Computed values

[SevenNet-l3i5 (machine-learned potential)] Zn2SnGeO6 (space group #146): VRH shear modulus G = 79.13 GPa, Hill Young's modulus E_H = 206.9 GPa, C11 = 316.0 GPa, C12 = 146.1 GPa, C13 = 110.7 GPa, C33 = 258.3 GPa
[PET-OMat-S+D3(BJ) (machine-learned potential)] ordered InP0.5As0.5 (space group #156): VRH shear modulus G = 27.37 GPa, Hill Young's modulus E_H = 70.91 GPa, C11 = 96.47 GPa, C12 = 44.17 GPa, C13 = 30.63 GPa, C33 = 116.7 GPa